* monoclinic ordered Zr0.25Ti0.75O2 (P2/m), -1% equibiaxial strain in (010): rigid-ion Morse (force field) average volume per atom 10.9 Å3/atom
* tetragonal RuPdGe (P4/nmm), +3% equibiaxial strain in (001): GGA-PBE net magnetization 0.10 Bohr magnetons per atom
* tetragonal Sr2AlBiO6 (P4/mmm): GGA-PBEsol formation energy per atom -2.25 eV atom⁻¹
* trigonal ordered Ga0.5Al0.5N (P3m1), P3m1-ordered, unlike-pair fraction 50%: LDA calculated band gap 2.69 eV
* orthorhombic Ag5InSn2 (Pmm2): PET-OMAD-S (machine-learned potential) average volume per atom 19.3 Å3/atom
* trigonal InGa5P6 (P3m1), shear strain of +5.4% between the [1-100] and [11-20] directions: GFN1-xTB (tight binding) strain energy 7.678 meV atom⁻¹, shear component of the stress tensor 2.020 GPa
* Zr4SiO10 (R-3m): SevenNet-l3i5 (machine-learned potential) VRH shear modulus G 53.50 GPa, Young's modulus (Voigt–Reuss–Hill average) 149.2 GPa, elastic modulus C11 292.3 GPa, elastic modulus C12 203.0 GPa, elastic modulus C13 201.2 GPa, elastic modulus C33 318.7 GPa
* orthorhombic NaMnPbO4 (Cmcm): PBE+U cell length a 6.163 Å, unit cell dimension b 9.649 Å, c-axis lattice parameter 7.415 Å
* rock salt KBr, under 2 GPa: GGA-PBE calculated band gap 4.71 eV [lab value: KBr (rock-salt, Fm-3m) at ambient pressure: band gap 7.5 eV (approximate)]
* rhombohedral ordered Ge0.75Si0.25 (R3m): GGA-PBE average volume per atom 22.8 Å3/atom
* HfWMo2N4 (P3m1): MACE-MPA-0 (machine-learned potential) VRH shear modulus G 159.8 GPa, Young's modulus (Voigt–Reuss–Hill average) 414.6 GPa, elastic modulus C11 513.7 GPa, elastic modulus C12 231.4 GPa, elastic modulus C13 230.8 GPa, elastic modulus C33 679.0 GPa
* monoclinic MgCd2ZnTe4 (Pm), under 1.5 GPa: r²SCAN average volume per atom 32.1 Å3/atom
* cubic MnAl (Pm-3m), in the unit cell of MnFe: optB86b-vdW electronic density of states near the Fermi level (within about 0.2 eV) 1.023 states/eV per atom, average Fermi velocity 3.010 10⁵ m/s, electron spin polarization in an energy window around EF -80.87 %, maximum local spin moment 1.650 Bohr magnetons [lab value: unstrained MnAl (τ, P4/mmm): ordered moment 1.94 μB (for Mn)]
* WMoS2Se2, sheet, +1.6% biaxial strain in its plane: r²SCAN E_vac − E_CBM 4.05 eV
* trigonal Ga3As2Sb (P3m1): r²SCAN average volume per atom 24.8 Å3/atom
* orthorhombic NbW2 (Fmmm): MACE-MPA-0 (machine-learned potential) average volume per atom 16.7 Å3/atom
* tetragonal ordered Mg0.5Zn0.5O (P-4m2): GGA-PBEsol cell length a 3.249 Å, c-axis lattice parameter 4.481 Å, volumetric mass density 4.272 g/cm³, mean nearest-neighbour distance 1.970 Å
* ZrHfSe4 (P-4m2): r²SCAN calculated Eg (direct) 0.684 eV
* trigonal ordered WS1.75Se0.25 (P3m1), uniaxial [11-20] strain of -2%: r²SCAN (remark: doubtful) electron band mass 0.56 mₑ
* rhombohedral AuGaS2 (R-3m): GGA-PBEsol formation energy per atom -0.41 eV atom⁻¹
* B2PN, ultrathin sheet, under an in-plane biaxial strain of -3%: HSE03 calculated Eg (direct) 2.244 eV
* rhombohedral TiGe (R-3m): GGA-PBE electronic density of states near the Fermi level (within about 0.2 eV) 0.939 states/eV per atom, average Fermi velocity 3.606 10⁵ m/s
* monoclinic TiTa2Nb2N5 (C2/m), +3% equibiaxial strain in (010): SevenNet-0 (machine-learned potential) strain energy 33.81 meV atom⁻¹, ⟨σ∥⟩ (tension positive) 15.63 GPa
* orthorhombic LiAgGeO3 (Pmm2), uniaxial [001] strain of -1%: GGA-PBE strain energy 0.167 meV atom⁻¹, axial stress under uniaxial loading (tensile positive) -0.221 GPa